First-principles data

* Au8Al(101) [I4/mmm], 7.2 Å film: DFT-HSE06 work function 4.9 eV
* PtAu3, (11-20) surface slab, about 7 Å thick ({110} on the underlying cubic axes): DFT-r2SCAN work function 5.0 eV
* Ir3Zn2(10-11) [R-3m], 9.4 Å film: SOGGA work function 4.9 eV
* In3Te(11-20) [R-3m], 4.1 Å film: DFT-PBEsol work function 4.1 eV
* Ba2Cu3O5(010) [Immm], 5.9 Å film: BEEF-vdW work function 4.1 eV
* Ti5Te(100) [Cmmm], 8.1 Å film: DFT (LDA) work function 3.9 eV
* IrCoCuAl, (110) surface slab, about 8 Å thick: DFT-HSE06 (remark: doubtful) work function 4.7 eV
* TaMo3S4Se4, S-site Te (site 2 of 4) in a sheet, 1 in 12: r2SCAN+SOC (remark: doubtful) work function 5.5 eV
* CrRh(100) [Cmmm], 11.4 Å film: vdW-DF-C09 work function 4.7 eV
* Ca2PdAl3(10-10) [P63/mmc], 9.7 Å film: vdW-DF3-opt2 work function 3.2 eV
* SrZn2(11-20) [P6/mmm], 11.1 Å film: r2SCAN+SOC work function 3.0 eV
* Ti4GaC2Se [P-6m2], (11-20) surface, 4.7 Å film: DFT-r2SCAN work function 3.9 eV
* Ba2PtCuZn6(10-10) [R-3m], 7.6 Å film: r2SCAN+SOC work function 2.9 eV
* Fe4Zn3, (001) surface slab, about 10 Å thick ({100} on the underlying cubic axes), with Ag for the outermost Zn: DFT (LDA) work function 4.7 eV
* MgNi2Al(110) [P4/mmm], 6.1 Å film: mBEEF work function 4.5 eV
* IrRh2, (001) film, about 11 Å thick: rMS-RPBEl work function 5.3 eV
* VAl5, (10-10) film, about 13 Å thick ({11-20} on the underlying hexagonal axes), with Ga for the outermost Al: DFT-PBEsol work function 4.1 eV
* NiSeS [R-3m], freestanding sheet, 1 layer: OFR2 work function 4.9 eV
* TiIrAl2 [I-4m2], (100) surface, 5.8 Å film: DFT-PBEsol work function 4.3 eV
* W4Mo2C3(010) [Cm], 4.5 Å film: DFT-PBEsol work function 4.4 eV
* NbN(110) [I41md], 4.1 Å film: LAK work function 2.8 eV [measured: NbN (phase not stated): work function = 3.92 eV]
* orthorhombic PtSi(001), 11.8 Å film: DFT (LDA) work function 4.9 eV [measured: PtSi (Pnma): work function = 5.4 eV (300 K)]
* MgIn3Sn2, (010) surface slab, about 14 Å thick (on the ordered crystal's own axes): DFT-r2SCAN work function 4.2 eV
* MoCr8(101) [I4/mmm], 10.8 Å film: DFT-HSE06 work function 4.0 eV